First-principles data

Within PBE0-D3(BJ)/SMD//B3LYP-D4 with no outer waters, the aqueous conversion of [GeCl(OH)3] (tetrahedral, singlet) to [GeCl(OH)3(H2O)] (trigonal bipyramidal, singlet) (balanced by liquid water) (remark: not checked against measurements) is found to have a standard Gibbs free energy change at 25 °C of 17.4 kJ mol⁻¹. Within PBE0-D3(BJ)//ωB97X-D3(BJ), the gas-phase dissociative ionization e⁻ + RuO3F2 → RuO2F2⁺ + O + 2 e⁻ (remark: not checked against measurements) is found to have a thermodynamic threshold energy at 0 K of 12.70 eV.